Q: What does PBEsol+D3 give for CsZnInCl6 (P312)?
A: The C33 is 19.93 GPa, the C44 is 7.34 GPa, the Poisson's ratio (Hill) is 0.355, the longitudinal sound velocity vl (polycrystalline) is 3.000 km s⁻¹, the S-wave velocity of the polycrystalline material is 1.422 km s⁻¹ and the Debye temperature from elastic wave velocities is 152.7 K.

Task: estimate the r2SCAN meta-GGA result for Mg₂Zn₃S₂Te₃ (R3m).
Answer: directionally averaged hole effective mass (harmonic mean) 0.330 m_e